Ag<sub>6</sub>AsPO<sub>8</sub> (space group #195), at 16 GPa; PBE+D3 (remark: doubtful); density of electronic states g(E) within roughly 0.4 eV on either side of the Fermi level 0.068 states/eV per atom
copper(II) gallate (space group #227); revPBE (remark: not the ground state; doubtful); density of electronic states g(E) within roughly 0.4 eV on either side of the Fermi level 0.483 states/eV per atom
θ-triiron carbide; DFT-PBEsol; density of electronic states g(E) within roughly 0.4 eV on either side of the Fermi level 0.981 states/eV per atom; spin polarisation near the Fermi level -3.63 %; highest spin moment of any atom 1.828 μB
Pd-Na compound Pd<sub>2</sub>Na (space group #194), (0001) biaxial strain, ε = -2.4%; DFT-PBE; density of electronic states g(E) within roughly 0.4 eV on either side of the Fermi level 0.600 states/eV per atom; strain-induced change in total energy 12.57 meV atom⁻¹; direction-averaged in-plane stress σ<sub>ip</sub> (positive for tension) -4.648 GPa